CdBiAsO5 (P-1) was studied in MACE-MPA-0 (machine-learned potential), where its volume equals 15 Å3/atom.